[PBE0] Al2Ga5P3Sb4 in R3m: volume = 25 Å³ per atom